r²SCAN+U gives B12Li11Mn12O36 (space group P1, #1) a V/N of 10.2 Å³ per atom. r²SCAN+rVV10 predicts that ordered MgTe0.5S0.5 (space group I-42d, #122) has a V/N of 27.4 Å³ per atom.